{"compound": "S3Sb4Se2Te", "space_group": "P3m1, trigonal", "method": "r2SCAN+D3(BJ)", "atomic volume [Å³/atom]": 27}
{"compound": "Cu5Ni4Sn3", "space_group": "P3m1, trigonal", "method": "MACE-MPA-0 (machine-learned potential)", "atomic volume [Å³/atom]": 14}